r²SCAN+rVV10 gives perovskite SrSnO3 ((110) film at +2% biaxial strain, space group Pnma) (remark: not checked against measurements) an effective coordination number (ECN) of tin of 6, a maximum Sn displacement from the ideal position of 0.00 Å and a maximum O displacement from the ideal position of 0.42 Å.

r²SCAN+rVV10 predicts that Hf₀.₅Zr₀.₅O₂ in the antipolar Pbca structure with a cation-site Sn doping level of 37.5% (stress-free, one quasi-random Sn12Hf10Zr10O64 cell) has an effective CN of Sn of 6.8, a mean bond length at Sn sites of 2.130 Å, an effective CN of Hf of 6.9, a mean bond length at Hf sites of 2.135 Å, an effective CN of Zr of 6.8 and a mean bond length at Zr sites of 2.147 Å.

r²SCAN+rVV10 gives tetragonal (P42/nmc) ZrO2 with Sn on 18.8% of the cation sites (stress-free, one quasi-random Zr26Sn6O64 cell) an effective CN of Sn of 5.5, a mean bond length at Sn sites of 2.055 Å, an effective CN of Zr of 6.4, a mean bond length at Zr sites of 2.143 Å, an effective CN of O of 3.1 and a mean bond length at O sites of 2.126 Å.

r²SCAN+rVV10 predicts that tetragonal (P42/nmc) HfO2 with Sn on 6.25% of the cation sites (stress-free, one quasi-random Hf30Sn2O64 cell) has an effective CN of Sn of 5.6, a mean bond length at Sn sites of 2.054 Å, an effective CN of Hf of 6.4, a mean bond length at Hf sites of 2.129 Å, an effective CN of O of 3.2 and a mean bond length at O sites of 2.125 Å.

r²SCAN+rVV10 gives HfO₂:Sn (Pca2₁, Sn on 6.25% of cation sites) ((111) film at +2% biaxial strain, one quasi-random Hf30Sn2O64 cell) an effective CN of Sn of 6.1, a mean bond length at Sn sites of 2.098 Å, an effective CN of Hf of 6.6, a mean bond length at Hf sites of 2.138 Å, an effective CN of O of 3.3 and a mean bond length at O sites of 2.136 Å.

r²SCAN+rVV10 predicts that ZrO₂:Sn (37.5 cat%) in the monoclinic P21/c phase (stress-free, one quasi-random Zr20Sn12O64 cell) (remark: the monoclinic phase is strongly distorted) has an effective CN of Sn of 5.9, a mean bond length at Sn sites of 2.071 Å, an effective CN of Zr of 6.0, a mean bond length at Zr sites of 2.113 Å, an effective CN of O of 3.0 and a mean bond length at O sites of 2.101 Å.

r²SCAN+rVV10 predicts that a (110) superlattice of rutile TiO2 and SnO2 (2 and 2 cation planes in turn, stress-free, space group P-1) (remark: not checked against measurements) has an effective coordination number (ECN) of tin of 6, a maximum Sn displacement from the ideal position of 0.06 Å and a maximum O displacement from the ideal position of 0.12 Å.

r²SCAN+rVV10 predicts that Sn-substituted rutile TiO₂ (3 Sn_Ti per 8-f.u. cell) (one quasi-random cell, stress-free, space group Imm2) (remark: not checked against measurements; functionals give different space groups) has an effective coordination number (ECN) of tin of 6, a maximum Sn displacement from the ideal position of 0.05 Å and a maximum O displacement from the ideal position of 0.11 Å.

r²SCAN+rVV10 predicts that Sn-substituted rutile TiO₂ (1 Sn_Ti per 8-f.u. cell) ((110) film at 0% biaxial strain, space group C2/m) (remark: not checked against measurements) has an effective coordination number (ECN) of tin of 6, a maximum Sn displacement from the ideal position of 0.00 Å and a maximum O displacement from the ideal position of 0.09 Å.

r²SCAN+rVV10 predicts that polar orthorhombic (Pca21) Hf0.5Zr0.5O2 with Sn on 12.5% of the cation sites (stress-free, one quasi-random Hf14Zr14Sn4O64 cell) has an effective CN of Sn of 6.4, a mean bond length at Sn sites of 2.109 Å, an effective CN of Hf of 6.7, a mean bond length at Hf sites of 2.131 Å, an effective CN of Zr of 6.7 and a mean bond length at Zr sites of 2.145 Å.

r²SCAN+rVV10 gives Sn-substituted rutile TiO₂ (1 Sn_Ti per 8-f.u. cell) ((110) film clamped to the lattice of IrO2, space group P1) (remark: not checked against measurements) an effective coordination number (ECN) of tin of 5.9, a maximum Sn displacement from the ideal position of 0.01 Å and a maximum O displacement from the ideal position of 0.09 Å.

r²SCAN+rVV10 gives P42/nmc-phase Hf₀.₅Zr₀.₅O₂ with 6.25% Sn cation substitution and uncompensated vacancies on 1.56% of the O sites (stress-free, one quasi-random Hf15Zr15Sn2O63 cell) an effective CN of Sn of 4.8, a mean bond length at Sn sites of 2.115 Å, an effective CN of Hf of 6.4, a mean bond length at Hf sites of 2.128 Å, an effective CN of Zr of 6.5 and a mean bond length at Zr sites of 2.146 Å.